Calculated properties

When Zr3BeB5 [P-6m2] is calculated with r²SCAN, the shear modulus μ is 204 GPa and the Young's modulus E is 469 GPa.

We ran HSE on LiOsAlH6 [R3] and found that its calculated direct band gap is 4.26 eV and its crystallographic density D_x is 4.53 g/cm^3.

We ran HSE06+D3 on YIrSe2S [Pnma] and found that its calculated energy gap is 1.72 eV.

When Zn2HfSnN4 [Pc] is calculated with GGA-PBEsol, the cell volume per atom is 13.3 A^3/atom.